| Formula | Space group | Theory | Result |
|---|---|---|---|
| Zn4PdCu2 | I4/mmm, tetragonal | r2SCAN meta-GGA | near-Fermi-level density of states (DOS, window half-width ≈ 0.2 eV) 0.240 states/eV per atom |
| ordered CaHf0.5Zr0.5P2 | P2/m, monoclinic | PBEsol+U | near-Fermi-level density of states (DOS, window half-width ≈ 0.2 eV) 0.148 states/eV per atom |
| Zn2Ru4HfGe | P4/mmm, tetragonal | PBEsol+SOC | near-Fermi-level density of states (DOS, window half-width ≈ 0.2 eV) 0.988 states/eV per atom |
| Pt4Co | I4/m, tetragonal | TM | near-Fermi-level density of states (DOS, window half-width ≈ 0.2 eV) 1.269 states/eV per atom; spin polarization around the Fermi energy -19.12 %; maximum local spin moment 2.075 μ_B |